First-principles data

Compound  Space group  Functional  Average QTAIM atomic volume of Mg [Å^3]  Average QTAIM atomic volume of Pd [Å^3]  Average QTAIM atomic volume of In [Å^3]
MgPd2In  P4/mmm  r2SCAN meta-GGA  5.6  22.3  16.4